CuMg20MnO24 in P2/m by r²SCAN+U -> net moment 0.00 μB/atom
Mg10Mn3O16 in C2/m by r²SCAN+U -> shear modulus 94 GPa, Young's modulus 235 GPa
Cs2RbTh6Ga14 in P6/mmm by r²SCAN+rVV10 -> density 7.12 g/cm³, energy above competing phases 31 meV/atom, cohesive energy 4.20 eV/atom, states at Fermi level 0.27 per eV per atom
Al6F19(010) slab in P1 by r²SCAN -> surface energy 0.87 J/m2